Simulation summary

DFT (PBEsol) gives CoMn$_{3}$O$_{4}$ (R$\bar{3}$m) a mass density of 6.071 g/cm3, a mean nearest-neighbor separation of 2.128 angstrom, a lattice parameter a of 3.085 angstrom, a lattice constant c of 28.66 angstrom and a ⟨d⟩ from the Co site to its 6 NNs of 2.108 angstrom.